Crystal, Space group, Case, Theory, Remark, Conduction-band effective mass [m_e]
SnGeS₃, "P2₁/c, No. 14", -, r2SCAN+rVV10, -, 1.05
ordered GaTe₀.₅S₀.₅, "P2/m, No. 10", -, rev-vdW-DF2, doubtful: the gap is so narrow that the bands may be inverted, 0.13
ordered Cd₀.₆Zn₀.₄S₀.₄Se₀.₆, "R3m, No. 160", -, r2SCAN+D3(BJ), -, 0.13
Ga₂AgLiS₄, "I4̄, No. 82", -, rSCAN, -, 0.25
CsIBrF, I4/mmm, -, DFT-PBEsol, -, 0.33
Bi₃Ir₄SbSe₄, "R3, No. 146", -, DFT-PBEsol, -, 0.31
ordered WSe₁.₅Te₀.₅, "P2/m, No. 10", "2D sheet, thickness of 2 layers", DFT (LDA), doubtful, 0.51
VAg₂KO₄, "I4̄2m, No. 121", -, DFT-PBEsol, -, 1.05
Al₂BaSe₂Te₂, "Cccm, No. 66", -, DFT-r2SCAN, -, 0.44
Mo₄Mg₃CaO₁₆, "C2, No. 5", -, DFT-r2SCAN, -, 3.22
VAgLi₂S₃Se, "Cm, No. 8", -, DFT-HSE06, doubtful, 2.10
ordered In₀.₈Al₀.₂Sb, "I4̄m2, No. 119", -, r2SCAN+rVV10, -, 0.03
strontium orthogermanate (Sr₂GeO₄), "I4/mmm, No. 139", -, DFT-HSE06, -, 0.39
cadmium dichloride (CdCl₂), "Fdd2, No. 43", -, DFT-PBEsol, -, 0.46
AuLiH₂, "R3̄m, No. 166", -, rev-vdW-DF2, -, 0.08
CoS2O6F2, P-3, "sheet, 1 layer", HISS, -, 5.76
Ga₂BN₂As, "Imm2, No. 44", -, DFT (LDA), -, 0.18
ReRb₂I₆, "Fm3̄m, No. 225", -, TASK, not the ground state; doubtful, 1.49
ordered Mg₀.₅Cd₀.₅Se, "P4̄m2, No. 115", -, DFT (LDA), -, 0.12
ordered Cs₀.₅Rb₁.₅GeCl₃Br, "Amm2, No. 38", -, DFT-r2SCAN, doubtful, 0.26
SnTeS₄, "Pmn2₁, No. 31", "2D sheet, thickness of 4 layers", HSE06+D3(BJ), doubtful, 0.42
Sn₂Pb₂MgSe₅, "Imm2, No. 44", -, BLYP, doubtful: the gap is so narrow that the bands may be inverted, 0.19
Ga₇N₃SbAs₃, "R3, No. 146", -, DFT-r2SCAN, -, 0.06
CaPS₃, "R3̄, No. 148", "2D sheet, thickness of 4 layers", r2SCAN+D4, -, 0.62